DFT results

| Crystal | Symmetry | Theory | Remark | Computed bandgap energy [eV] |
|---|---|---|---|---|
| monoclinic Bi1 K1 O6 Pb2 | C2/m | r2SCAN+rVV10 | - | 1.58 |
| tetragonal Hg2 Se4 Sn1 | I4̄2m | r2SCAN+rVV10 | - | 0.62 |
| monoclinic Cs1 Hf1 O4 Sc1 | P2₁/m | hybrid DFT (HSE06) | - | 5.43 |
| monoclinic Dy1 Na1 O2 | C2/c | DFT (r2SCAN) | 4f levels left out | 4.95 |
| monoclinic S5 Sn1 Ti2 | P2₁/m | hybrid DFT (HSE06) | - | 0.91 |
| tetragonal O4 Os1 V1 | I4₁md | hybrid DFT (HSE06) | - | 1.36 |
| Rb2PbMgF6 | Fm-3m | hybrid DFT (HSE06) | - | 6.57 |
| LiFe4VO8 | C2/m | r2SCAN+U | - | 0.88 |